First-principles data

[PBE+D3(BJ)] Bi1 Cu4 In1 in No. 187: theoretical bandgap energy = 0.0 eV
[HSE03] ordered InP0.5Sb0.5 in No. 160: theoretical bandgap energy = 0.0 eV